reaction Ni(Me-amd)2* → Ni(Me-amd)* + Me-amd* on Ni/Si-terminated NiSi(111) precovered with 7.8 Ni per nm², 1.54 nm² cell, Me-amd: N,N'-dimethylacetamidinate | rev-vdW-DF2 (remark: the saddle has no imaginary mode on a rigid slab) | Ni-N bond length in the transition state (breaking bond) 2.18 angstrom | total net Bader charge of the adsorbed species in the TS geometry -1.01 e | ΔZPE‡ (forward) -0.01 eV
Ta4N5 (I4/m), C migration by the interstitial mechanism, on the way C takes a site of N and pushes that atom out | r²SCAN (remark: not checked against measurements) | 3D migration energy barrier E_m without zero-point correction 4.06 eV | 3D migration energy barrier E_m with zero-point correction 4.03 eV
α-GaN, B at the Ga position paired with As at the N position, q = +4, point group C1 | RPBE at r2SCAN's lattice (remark: further local modes may be missing) | ⟨d(B–N)⟩ over 2 N neighbors of the defect B 1.458 angstrom
single-layer GaSe stacked on polar single-layer Ga2Se3 with the α-In2Se3 structure, 1×1/1×1 stacking, polar layer strained to match, polarization pointing toward GaSe on its tetrahedral side | optB86b-vdW (remark: not checked against measurements; sensitive to the choice of valence shells) | interlayer E_bind 19.02 meV/Å^2 | perpendicular distance between facing atomic planes of neighbouring layers 3.180 angstrom